{"formula": "AlAs", "case": "hafnium on the aluminum site (HfAl)", "xc": "HSE06 hybrid DFT", "distance from the Hf atom to its nearest neighbour, As (charge +1) [Å]": 2.58, "displacement of the Hf atom from the lattice site (charge +1) [Å]": 0.09}